{"compound": "amorphous oxide with a metal composition of In:Ga:Zn = 2:1:2", "system": "H atom (of a hydroxyl; nearest O at 0.981 and 1.97 Å; its O has Zn at 1.96 Å (which has 4 O), Zn at 2.01 Å (4 O), In at 2.28 Å (6 O)) at interstitial H (charge +1; as a hydroxyl; nearest metals Zn at 2.5 Å, Zn at 2.5 Å, Ga at 2.5 Å, In at 2.7 Å and In at 3.2 Å)", "method": "LAK on r2SCAN geometries", "remark": "such values missed their lab check, which had only other elements; a learned potential made the glass", "²H NMR quadrupolar coupling parameter C_Q [MHz]": 0.244, "quadrupole asymmetry parameter η": 0.02}
{"compound": "polar orthorhombic (Pca21) Hf0.25Zr0.75O2 with Y on 6.25% of the cation sites and compensating vacancies on 1.56% of the O sites", "system": "stress-free, one quasi-random Zr23Hf7Y2O63 cell", "method": "r2SCAN+rVV10", "remark": "not checked against measurements", "Hill bulk modulus, B_H [GPa]": 210, "VRH shear modulus [GPa]": 103}
{"compound": "Ta5N6", "space_group": "No. 193", "system": "Ag replacing Ta (Ag_Ta), most favorable crystallographically distinct site", "method": "r²SCAN", "remark": "not checked against measurements; the ideal crystal is unstable in this method", "solution energy of Ag relative to bulk Ag and bulk Ta [eV]": 3.58}
{"compound": "Si3N4 (amorphous, surface NH2: 4.3 nm⁻², surface NH: 4.3 nm⁻²)", "system": "etch step (*N)3Si(NH2) + HF(g) + NH3(g) → (*N)2SiF(NH2) + *NH + NH3(g) (HF breaking the Si-N back bond, with NH3 as the proton's relay), Si center with Si-N distances of 1.72, 1.75, 1.77 and 1.77 Å before reaction, 1.77 Å bond cleaved, 1.16 nm² simulation cell", "method": "transition-state theory on rev-vdW-DF2//r2SCAN+rVV10", "remark": "r2SCAN+rVV10 missed its lab check on barriers; a higher saddle may lie on the way; its edge-sharing tetrahedra may be unusually reactive; one patch of a glass that a learned potential made; one site of one small amorphous model; the barrier may be largely the molecule's release from another site; the surface is metastable, as it has a lower form", "base-10 logarithm of the first-order rate constant in s⁻¹ for reaction of the adsorbed reactant at 25 °C": -23.0, "base-10 logarithm of the first-order rate constant in s⁻¹ for reaction of the adsorbed reactant at 250 °C": -7.6, "base-10 logarithm of the first-order rate constant in s⁻¹ for reaction of the adsorbed reactant at 600 °C": 0.6}
{"compound": "dysprosium sesquioxide", "space_group": "No. 206", "system": "Ce replacing Dy (Ce_Dy), lattice site of multiplicity 8 and Wyckoff letter a, bonded to 6 O, bond lengths averaging 2.28 Å", "method": "DD-RSH-CAM", "remark": "not checked against measurements", "zero-phonon line (ZPL) for hole capture at q = 0 [eV]": 4.21, "lattice relaxation energy for hole capture by the 0 charge state [eV]": 1.41, "mean phonon energy ħω for hole capture at q = 0 [meV]": 67, "Huang–Rhys factor S (lower bound, hole capture, q = 0)": 20.9, "classical activation energy for non-radiative capture of a hole by the defect with charge 0 [eV]": 1.40, "E_em (radiative h⁺ capture, initial charge 0) [eV]": 2.81}
{"compound": "IrAl", "space_group": "Pm-3m", "system": "cleavage on the (111) plane, cut between atomic planes 0.86 Å apart, with Al outermost on one side and Ir on the other", "method": "r²SCAN", "remark": "r2SCAN probably overstates the clean faces' magnetism", "unrelaxed separation energy at an opening displacement of 0.15 Å [J/m²]": 0.162, "unrelaxed separation energy at an opening displacement of 0.3 Å [J/m²]": 0.544, "unrelaxed separation energy at an opening displacement of 0.45 Å [J/m²]": 1.031, "unrelaxed separation energy at an opening displacement of 0.6 Å [J/m²]": 1.551, "unrelaxed separation energy at an opening displacement of 0.8 Å [J/m²]": 2.234, "unrelaxed separation energy at an opening displacement of 1.05 Å [J/m²]": 3.007}
{"compound": "amorphous In-Ga-Zn oxide (In:Ga:Zn = 1:4:1)", "system": "O atom (bonded to 3 Ga; 2.55 Å from the defect) at interstitial H (charge -1; as H on metal; nearest metals Zn at 1.6 Å, Ga at 1.8 Å, Ga at 2.4 Å, Ga at 2.8 Å and Ga at 2.9 Å)", "method": "HSE06 on r2SCAN geometries", "remark": "such values missed their lab check; a learned potential made the glass; usually not the lowest form at this charge; includes a lasting rearrangement of the glass", "¹⁷O quadrupolar coupling constant C_Q [MHz]": 6.59}
{"compound": "Re substituted at the Ir position in non-crystalline Ir45Ta55", "system": "mean of the per-site values", "method": "PBEsol on r2SCAN geometries", "remark": "not checked against measurements; a learned potential made the glass; only 2 sites gave a value", "substitution energy relative to bulk Re and bulk Ir [eV]": 0.92}
{"compound": "a single Al adatom on Al(111) with Mg in a quarter of its top layer", "method": "RPBE", "remark": "not checked against measurements; the added element's arrangement is assumed", "adatom migration barrier for hopping in the most favorable direction [eV]": 0.635, "exchange diffusion barrier with a surface atom [eV]": 0.644}
{"compound": "c-[CCH(O)CHCHCH]* + O* → c-[C(O)CCHCHCH]* + OH* on Cu(111)", "method": "rev-vdW-DF2", "remark": "not checked against measurements", "reaction energy for separately adsorbed reactants and products [eV]": -0.81}
{"compound": "amorphous phase of InGaZnO4", "system": "reaction Ga-O + HCl → Ga-Cl + H-O of one molecule with one Ga-O bond, mean value for 3 representative bonds", "method": "r2SCAN+rVV10", "remark": "this method missed its lab check on reaction energies; a learned potential made the glass; the search is unsure in glasses with a metal; many such bonds gave no path; at some sites the attacked bond doesn't fully break; at some sites it includes a lasting rearrangement of the glass", "reaction energy relative to the gas-phase molecule and the pristine glass (negative = exothermic) [eV]": 1.14}
{"compound": "oxygen vacancy (V_O) close to the interface between amorphous La2O3 and amorphous HfO2", "system": "5.2 Å from interface 2 in a-HfO2, coordinated by 3 Hf, E_F at the a-La2O3 VBM, chemical potential referenced to O2 molecules", "method": "r²SCAN", "remark": "one site in one model; includes a wider rearrangement of the stack; not checked against measurements", "E^f (q = +1) [eV]": 3.76}
{"compound": "the aqueous conversion of [Sr(NH2OH)(OH)(H2O)6]⁺ (dodecahedral, singlet, ligand bound by 1 amine N, protonated at O on N) to [Sr(NH2O)(H2O)6]⁺ (capped octahedral, singlet, ligand bound by 1 O on N)", "system": "balanced by liquid water; ligand, in any protonation state: hydroxylamine", "method": "r2SCAN-D4/SMD//B3LYP-D4 with no outer waters", "remark": "not checked against measurements", "standard Gibbs energy change (ΔG°, 25 °C) [kJ/mol]": 15.1}
{"compound": "saddle-point configuration for an inward N hop at the Al-terminated Al3Ti(110) surface", "system": "nitrogen coverage 1.4 nm⁻², connecting the most favorable sites on the surface and at most 2.15 Å beneath it", "method": "rev-vdW-DF2", "vertical offset of N above the highest atoms of the clean substrate [angstrom]": -1.98, "nearest N–Al separation [angstrom]": 1.88, "nearest N–Ti separation [angstrom]": 1.93, "AIM atomic charge q_N [e]": -2.12}
{"compound": "o-hafnium(IV) oxide", "space_group": "No. 29", "system": "Zr–Si defect pair (Zr_Hf–Si_Hf), charge +1, spin 1/2, about C1 symmetry, nucleus: Zr with 7 O at 2.00 to 2.71 Å, part of the defect, 2.71 Å from the atom with the most spin", "method": "HSE06", "remark": "the electron may be partly the host's own", "e²qQ/h (⁹¹Zr) [MHz]": -50.3, "η": 0.44, "spin density integrated over the atom's Voronoi cell [electrons]": -0.002, "l = 0 projected spin population in the atom's PAW sphere [electrons]": -0.001, "d-projected spin magnetization within the atom's PAW sphere [electrons]": -0.002}
{"compound": "amorphous In-Ga oxide (In:Ga = 2:1)", "system": "H atom (of a hydroxyl; nearest O at 1.026 and 1.51 Å; its O has Ga at 1.86 Å (which has 5 O), In at 2.16 Å (5 O)) at interstitial H (charge +1; as a hydroxyl; nearest metals In at 2.3 Å, Ga at 2.4 Å, Ga at 2.7 Å, In at 3.0 Å and In at 3.2 Å)", "method": "r²SCAN", "remark": "such values missed their lab check, which had only other elements; a learned potential made the glass", "²H NMR quadrupolar coupling parameter C_Q [MHz]": 0.143, "quadrupole asymmetry parameter η": 0.12}
{"compound": "α-quartz silicon(IV) oxide", "system": "Na–Ge defect pair (Na_i–Ge_Si), M_tot = 1 μ_B at q = 0, M_tot = 0 μ_B at q = -1, metastable state at q = 0", "method": "HISS", "remark": "it has rearranged away from the named sites; one charge is never the lowest (negative U); this method missed its lab check", "(0/-) level relative to the valence band maximum [eV]": 4.75, "(0/-) level's depth below the conduction band minimum [eV]": 4.22}
{"compound": "MoO2Cl2 adsorbed on GaN(10-10), with one OH on each top Ga and one H on each top N", "system": "coverage 1.01 per nm², intact", "method": "RPBE-D3//r2SCAN+rVV10", "remark": "not checked against measurements", "E_slab+ads − E_slab − E_ads,free [eV]": -1.33}
{"compound": "hafnium(IV) silicate", "space_group": "No. 141", "system": "Cd replacing Hf (Cd_Hf)", "method": "r²SCAN", "remark": "this charge state isn't settled", "nearest-neighbor Cd-O distance (charge state +1) [angstrom]": 2.06, "Cd displacement from the ideal lattice site, charge state +1 [angstrom]": 0.29}
{"compound": "wurtzite-structure CdSe (P6₃mc) with an Al concentration of 1.1×10²¹ cm⁻³, i.e. 6.25% of the Cd replaced", "system": "periodically arranged neutral impurities, cell dimensions from r2SCAN+rVV10 for the undoped crystal, no spin-orbit interaction", "method": "r²SCAN", "remark": "not checked against measurements", "ΔE on doping of the lowest split VBM level [eV]": -0.540, "spectral weight of the lowest sublevel of the split valence band edge [%]": 7, "change in energy with doping of the next-to-lowest level arising from valence band edge splitting [eV]": -0.066, "VBM spectral weight (second split component from the bottom) [%]": 83}
{"compound": "gaseous GeHEt", "system": "name: ethylhydridogermanium", "method": "binary-encounter-Bethe (BEB) theory on G0W0 levels//ωB97X-D3(BJ)", "remark": "not checked against measurements", "electron-impact ionisation rate coefficient for Maxwellian electrons at kT = 2 eV [m³/s]": 5.4e-16, "electron-impact ionisation rate coefficient for Maxwellian electrons at kT = 3 eV [m³/s]": 3.5e-15, "electron-impact ionisation rate coefficient for Maxwellian electrons at kT = 5 eV [m³/s]": 1.9e-14, "electron-impact ionisation rate coefficient for Maxwellian electrons at kT = 10 eV [m³/s]": 8.8e-14}
{"compound": "Aurivillius-phase strontium bismuth tantalum oxide", "space_group": "No. 36", "system": "Cu replacing Bi (Cu_Bi)", "method": "r2SCAN with HSE06 band edges", "remark": "this method missed its lab check on levels", "ZPL position for electron capture by a center of charge 0 [eV]": 2.16, "Franck-Condon shift d_FC for capture of an electron by a center of charge 0 [eV]": 0.96, "mean energy of the phonons coupled to electron capture by a center of charge 0 [meV]": 62, "lower bound on the HR factor for electron capture at charge 0": 15.5, "classical NMP barrier (e⁻ capture, initial charge state 0) [eV]": 0.37, "photoluminescence linewidth at 300 K for recombination of a conduction-band electron with the defect in charge state 0 [eV]": 0.63}
{"compound": "aluminium nitride", "system": "Mo replacing Al (Mo_Al), net charge: -1, number of unpaired electrons: 4", "method": "r²SCAN", "off-centre shift of molybdenum relative to the lattice site [angstrom]": 0.14}
{"compound": "calcium difluoride", "space_group": "No. 225", "system": "interstitial Pt diffusion, path: the lowest for long-range travel, charge 0", "method": "HSE06", "remark": "a rival form or path lies close; not checked against measurements", "activation volume for migration (positive when the barrier increases with pressure) [Å^3]": -1.7, "dE_m/dε for in-plane biaxial strain, (001) plane (ε > 0 in tension, min. over orientations) [meV/%]": -10, "rate of change of the diffusion barrier with equibiaxial tensile strain in the (001) plane, highest value over orientations [meV/%]": 28, "(∂E_m/∂ε)_min over orientations, uniaxial stress along [110], tension positive [meV/%]": -37, "maximum strain derivative of the migration barrier over orientations, uniaxial stress along [110] (tensile strain positive) [meV/%]": 51}
{"compound": "the reaction Co(CO)3(NO)* → Co(CO)2(NO)* + CO* on Al/Co-terminated CoAl(110) precovered with 4.4 CH3 per nm²", "system": "0.91 nm² cell", "method": "optB88-vdW//rev-vdW-DF2", "remark": "the same calculation in rev-vdW-DF2 missed its lab check on clean surfaces' barriers; the layer rearranges into a higher form than its reference, and a lower one may exist; the saddle has no imaginary mode on a rigid slab; further bonds break past the saddle", "forward barrier E_a,fwd, referenced to the adsorbed reactant [eV]": 0.00}
{"compound": "otherwise hydrogen-terminated Ge(001) 2x1 surface", "system": "reaction Ge2H6(g) → GeH3* + GeH3* (dissociative adsorption; GeH3 goes to the Ge atom and GeH3 to the P atom) at the two atoms of one dimer (bare Ge and bare P), 2.56 nm² supercell", "method": "r2SCAN+rVV10", "remark": "not checked against measurements", "E_ads of the unreacted molecule (negative = bound) [eV]": -0.35, "reaction energy relative to the separated reactants [eV]": -0.64}
{"compound": "initially unpassivated iridium (100) surface with fluorine adsorbed to an areal density of 13.6 atoms/nm²", "system": "reaction 1/2 F2(g) → F(surface), 1.18 nm² supercell", "method": "r2SCAN+rVV10", "remark": "this method missed its lab check", "mean reaction energy between zero coverage and this coverage [eV]": -2.72, "mean reaction energy between 10.2 nm⁻² and this coverage [eV]": -2.33}
{"compound": "MoSi2", "space_group": "I4/mmm", "system": "free-standing 1.17 nm thick (001) film, 9 atomic layers, both faces Si-terminated and cut 1.29 Å above the next Mo layer, with 9.7 N atoms/nm² adsorbed in an ordered layer on the top face", "method": "r²SCAN", "remark": "this method missed its lab check on elements' work functions", "average work function of the top and bottom surfaces [eV]": 4.60}
{"compound": "Zr-alloyed PbTiO3 perovskite with 4 Zr on the Ti sublattice per 8 formula units", "system": "single special quasirandom structure, fully relaxed (zero stress), SG Cc", "method": "r2SCAN+rVV10", "remark": "not checked against measurements", "average length of the bonds to lead [angstrom]": 2.646, "shortest nearest-neighbour bond length at Pb sites [angstrom]": 2.381, "ECN of Pb": 7.4, "largest Pb displacement magnitude u_max from ideal positions [angstrom]": 0.54, "average length of the bonds to titanium [angstrom]": 1.926, "shortest nearest-neighbour bond length at Ti sites [angstrom]": 1.812}
{"compound": "amorphous Ga-Zn oxide (Ga:Zn = 1:1)", "system": "Ga atom (with a share of the trapped electrons; neighbours O at 1.86, 1.90 and 1.98 Å; nearest metal Zn at 2.44 Å; 3.14 Å from the defect) at an O vacancy holding one H (charge -1; as H on metal; the missing O was bonded to 2 Ga and 1 Zn; nearest metals Zn at 1.7 Å, Ga at 1.9 Å, Zn at 2.5 Å, Zn at 3.0 Å and Ga at 3.1 Å)", "method": "r²SCAN", "remark": "a learned potential made the glass; metals trap two of the electrons; includes a lasting rearrangement of the glass", "Δn_s in the atomic sphere relative to the same atom without the defect": 0.11}
{"compound": "ordered Hf0.5Zr0.5O2", "space_group": "No. 7", "system": "Ti–Al defect pair (Ti_Hf–Al_Hf), polar orthorhombic phase, Hf and Zr in alternate (001) planes, charge -2, spin 1/2, about C1 symmetry, nucleus: Zr with 7 O at 2.05 to 2.24 Å, 3.39 Å from the atom with the most spin", "method": "r2SCAN on HSE06 geometries", "spin density integrated over the atom's Voronoi cell [electrons]": 0.007}
{"compound": "wurtzite BeO doped with 41.7% Zn on the cation sites", "system": "stress-free, single Be28Zn20O48 special quasirandom structure, collective polarization reversal through the hexagonal-BN-like intermediate", "method": "r2SCAN+rVV10", "ferroelectric polarization P_s along c, half of the total reversal 2P_s [μC/cm2]": 106.4, "average displacement of the anions with respect to the cations [angstrom]": 1.161, "path-averaged Z* per anion [e]": -1.98}